Calculated properties

We ran r²SCAN on a Ga atom (bonded to 4 O; 3.23 Å from the defect) at an O vacancy (charge +2; the missing O was bonded to 4 In; nearest metals In at 2.0 Å, In at 2.2 Å, In at 2.5 Å, Ga at 3.2 Å and In at 3.5 Å) in amorphous oxide of In and Ga in the atomic ratio 1:2 (remark: not checked against measurements; a learned potential made the glass; includes a lasting rearrangement of the glass; without the cell's charged background, about 0.2 eV higher per unit of positive charge; with the core hole its sign may differ) and found that its initial-state Ga 1s binding energy relative to the average for gallium in the defect-free film is 0.44 eV and its initial-state Ga 1s core-level shift (CLS) from the same atom's binding energy in the pristine structure is 0.29 eV.
When a Ga atom (bonded to 4 O; 2.58 Å from the defect) at interstitial H (charge -1; as a hydroxyl; nearest metals Ga at 2.3 Å, Ga at 2.5 Å, Ga at 2.6 Å, Ga at 2.9 Å and Ga at 3.2 Å) in a-Ga2O3 is calculated with r²SCAN (remark: not checked against measurements; a learned potential made the glass; metals trap two of the electrons, and in HSE06 such forms are almost never as stable as charge +1; includes a lasting rearrangement of the glass; without the cell's charged background, about 0.2 eV higher per unit of positive charge; with the core hole its sign may differ), the initial-state Ga 1s binding energy relative to the average for gallium in the defect-free film is 0.50 eV and the initial-state Ga 1s core-level shift (CLS) from the same atom's binding energy in the pristine structure is 0.29 eV.
We ran r²SCAN on a Ga atom (bonded to 5 O; 3.95 Å from the defect) at interstitial H (charge -1; as a hydroxyl; nearest metals Zn at 2.6 Å, Ga at 2.6 Å, Ga at 2.7 Å, In at 3.3 Å and In at 3.3 Å) in a-In–Ga–Zn–O with cation ratio In:Ga:Zn = 1:3:2 (remark: not checked against measurements; a learned potential made the glass; metals trap two of the electrons, and in HSE06 such forms are almost never as stable as charge +1; without the cell's charged background, about 0.2 eV higher per unit of positive charge; with the core hole its sign may differ) and found that its initial-state Ga 1s binding energy relative to the average for gallium in the defect-free film is -0.05 eV and its initial-state Ga 1s core-level shift (CLS) from the same atom's binding energy in the pristine structure is 0.20 eV.
When a Ga atom (bonded to 5 O; 2.80 Å from the defect) at interstitial H (charge -1; as a hydroxyl; nearest metals In at 2.6 Å, Zn at 2.6 Å, Ga at 2.7 Å, Ga at 2.8 Å and In at 3.0 Å) in amorphous InGaZnO4 is calculated with r²SCAN (remark: not checked against measurements; a learned potential made the glass; metals trap two of the electrons, and in HSE06 such forms are almost never as stable as charge +1; includes a lasting rearrangement of the glass; without the cell's charged background, about 0.2 eV higher per unit of positive charge; with the core hole its sign may differ), the initial-state Ga 1s binding energy relative to the average for gallium in the defect-free film is 0.27 eV and the initial-state Ga 1s core-level shift (CLS) from the same atom's binding energy in the pristine structure is 0.07 eV.
When a Ga atom (bonded to 4 O; 3.30 Å from the defect) (the lower in shift of 2 such) at an O vacancy (charge 0; the missing O was bonded to 1 Ga and 3 Zn; nearest metals Zn at 1.5 Å, Ga at 1.7 Å, Zn at 1.8 Å, Zn at 2.5 Å and Ga at 3.3 Å) in amorphous oxide of Ga and Zn in the atomic ratio 1:1 is calculated with r²SCAN (remark: not checked against measurements; a learned potential made the glass; with the core hole its sign may differ), the initial-state Ga 1s binding energy relative to the average for gallium in the defect-free film is -0.40 eV and the initial-state Ga 1s core-level shift (CLS) from the same atom's binding energy in the pristine structure is -0.09 eV.
We ran r²SCAN on a Ga atom (bonded to 4 O; 2.76 Å from the defect) at interstitial H (charge -1; as a hydroxyl; nearest metals Ga at 2.4 Å, Zn at 2.5 Å, Zn at 2.5 Å, In at 2.5 Å and Zn at 2.6 Å) in a-In–Ga–Zn–O with cation ratio In:Ga:Zn = 2:1:3 (remark: not checked against measurements; a learned potential made the glass; it may ionize in a larger cell; metals trap two of the electrons, and in HSE06 such forms are almost never as stable as charge +1; includes a lasting rearrangement of the glass; without the cell's charged background, about 0.2 eV higher per unit of positive charge; with the core hole its sign may differ) and found that its initial-state Ga 1s binding energy relative to the average for gallium in the defect-free film is -0.16 eV and its initial-state Ga 1s core-level shift (CLS) from the same atom's binding energy in the pristine structure is -0.34 eV.
We ran r²SCAN on a Ga atom (bonded to 4 O; 2.12 Å from the defect) at an O vacancy (charge +2; the missing O was bonded to 1 In and 2 Ga; nearest metals In at 1.8 Å, Ga at 2.1 Å, Ga at 2.9 Å, Zn at 3.2 Å and Ga at 3.3 Å) in a-In–Ga–Zn–O with cation ratio In:Ga:Zn = 1:2:1 (remark: not checked against measurements; a learned potential made the glass; without the cell's charged background, about 0.2 eV higher per unit of positive charge; with the core hole its sign may differ) and found that its initial-state Ga 1s binding energy relative to the average for gallium in the defect-free film is 0.38 eV and its initial-state Ga 1s core-level shift (CLS) from the same atom's binding energy in the pristine structure is 0.34 eV.
We ran r²SCAN on a Ga atom (bonded to 4 O; 3.14 Å from the defect) at an O vacancy holding one H (charge -1; as H on metal; the missing O was bonded to 2 Ga and 1 Zn; nearest metals Ga at 1.3 Å, Ga at 2.0 Å, Zn at 2.1 Å, Ga at 3.1 Å and Ga at 3.3 Å) in amorphous oxide of Ga and Zn in the atomic ratio 2:1 (remark: not checked against measurements; a learned potential made the glass; metals trap two of the electrons, and in HSE06 such forms are almost never as stable as charge +1; without the cell's charged background, about 0.2 eV higher per unit of positive charge; with the core hole its sign may differ) and found that its initial-state Ga 1s binding energy relative to the average for gallium in the defect-free film is 0.45 eV and its initial-state Ga 1s core-level shift (CLS) from the same atom's binding energy in the pristine structure is 0.08 eV.